DFT results

Formula  System  Method  Remark  Result
process PbI₂(g) + e⁻ → PbI(g) + I⁺(g) + 2e⁻  -  B2GP-PLYP-D3(BJ)//ωB97X-D3(BJ)  not checked against measurements  0 K thermochemical limit for the reaction 12.65 eV
clean InP(110)  O atom (bonded to H and C; donating an H bond to O) of intact adsorbed acetylacetone (enol), at a coverage of 0.68/nm²  r²SCAN+rVV10  -  O–H bond length 1.02 Å; O–C bond length 1.32 Å; H···O distance as donor D in D–H···O 1.52 Å; height relative to the topmost heavy atom of the surface before adsorption 1.5 Å
gas-phase reaction ZnI2 → ZnI + I  -  PBE0-D3(BJ)  -  enthalpy of reaction at 298 K 303.1 kJ mol⁻¹; entropy change of the reaction at 298 K and 1 bar 136 J/(mol K)
TeF₄⁻ + O dissociation channel of electron attachment to an isolated TeOF₄ molecule  -  PBE0-D3(BJ)//ωB97X-D3(BJ)  not checked against measurements  0 K thermochemical limit for the reaction -0.50 eV
wurtzite Ga₀.₇₅Sc₀.₂₅N with 4.17% Gd on the cation sublattice  fully relaxed Ga₃₄Sc₁₂Gd₂N₄₈ supercell, one special quasi-random structure  r2SCAN  not checked against measurements  thickness coupling coefficient kt² 7.9 %
the Σ11 (441)/(-2-25)[1-10] asymmetric tilt grain boundary in bcc Ta  -  r²SCAN + Landauer transport  this method missed its lab check; may depend on the cell's size  specific resistance 0.918 fΩ m²; 1 − T̄ for electrons incident from the (441) grain (T̄ = mean transmission probability) 61.1 %; 1 − T̄ for electrons incident from the (-2-25) grain (T̄ = mean transmission probability) 61.5 %; conductance per area from the Landauer formula 0.6674 ×10¹⁵ S/m²
Pd in place of one Si atom 4.4 Å below the Si-terminated C54-TiSi2(111) surface  axes a < b < c  rev-vdW-DF2  the clean surface is partly reconstructed  h_Pd above the clean-surface top atomic plane -4.14 Å; Pd displacement from the ideal lattice site 0.29 Å; minimum Pd–Si interatomic distance 2.41 Å; minimum Pd–Ti interatomic distance 2.62 Å; AIM atomic charge q_Pd -0.97 e; maximum host-atom displacement 0.24 Å
gas-phase dissociative attachment (e + BCl₂(O₂CH) → O₂CH⁻ + BCl₂)  -  PBE0-D3(BJ)//ωB97X-D3(BJ)  not checked against measurements  0 K thermochemical limit for the reaction 2.02 eV